compound & symmetry & method & incompressibility [GPa] \\
\hline
RbGdPt6Be2 & P6/mmm & DFT-r2SCAN & 54 \\
LiLuS2 & R-3m & DFT-PBE & 51 \\
Li1 Na1 Pt2 Zn4 & P4/mmm, No. 123 & DFT-r2SCAN & 107 \\
Ba2 Ce1 O6 Ta1 & C2/m, No. 12 & DFT-r2SCAN & 134 \\